Calculated properties

| Compound | Case | Theory | Remark | Thermochemical onset at 0 K [eV] |
|---|---|---|---|---|
| dissociative electron attachment to gas-phase ScH$_{2}$(OH) yielding H⁻ and ScH(OH) | - | PBE0-D3(BJ)//ωB97X-D3(BJ) | not checked against measurements | 2.33 |
| the gas-phase dissociative ionization e⁻ + EtSH → C2H5⁺ + SH + 2 e⁻ | parent molecule: ethanethiol | B2GP-PLYP-D3(BJ)//ωB97X-D3(BJ) | not checked against measurements | 11.11 |
| gas-phase dissociative ionization e⁻ + AsH2(OSiMe3) → AsH2⁺ + OSiMe3 + 2 e⁻ | - | r²SCAN-D4//ωB97X-D3(BJ) | not checked against measurements | 12.87 |
| dissociative electron attachment to gas-phase MoOBr$_{3}$ yielding O⁻ and MoBr$_{3}$ | - | ωB97M-V//ωB97X-D3(BJ) | not checked against measurements; unsure, as CCSD(T) disagrees | 4.38 |
| gas-phase dissociative ionization e⁻ + SnHEt → SnEt⁺ + H + 2 e⁻ | - | r²SCAN-D4//ωB97X-D3(BJ) | not checked against measurements | 9.33 |
| non-resonant production of the Sn⁺/O⁻ ion pair by electron impact on gaseous SnO | - | B2GP-PLYP-D3(BJ)//ωB97X-D3(BJ) | not checked against measurements | 11.20 |
| gas-phase dissociative electron attachment e⁻ + ZnEt(iPr) → ZnEt⁻ + iPr | - | PBE0-D3(BJ)//ωB97X-D3(BJ) | not checked against measurements | 1.72 |
| gas-phase ion-pair formation e⁻ + AlMe2(NSi2H6) → AlMe(NSi2H6)⁺ (rearranged) + CH3⁻ + e⁻ | - | PBE0-D3(BJ)//ωB97X-D3(BJ) | not checked against measurements | 9.65 |
| gas-phase dissociative electron attachment e⁻ + WO2Et2 → WO2Et⁻ (rearranged) + C2H5 | - | PBE0-D3(BJ)//ωB97X-D3(BJ) | not checked against measurements | 0.21 |
| the gas-phase dissociative ionization e⁻ + HfCpBr3 → HfCpBr2⁺ + Br + 2 e⁻ | - | r²SCAN-D4//ωB97X-D3(BJ) | not checked against measurements | 11.10 |
| dipolar dissociation (DD) channel e⁻ + HfCl$_{3}$(OSiH$_{3}$) → Cl⁻ + [HfCl$_{2}$(OSiH$_{3}$)]⁺ + e⁻ (gas phase) | - | r²SCAN-D4//ωB97X-D3(BJ) | not checked against measurements | 9.01 |
| polar dissociation of an isolated Ga(O$_{2}$CH)$_{3}$ molecule to Ga(O$_{2}$CH)$_{2}$⁺ and O$_{2}$CH⁻ by electron impact | - | PBE0-D3(BJ)//ωB97X-D3(BJ) | not checked against measurements | 8.16 |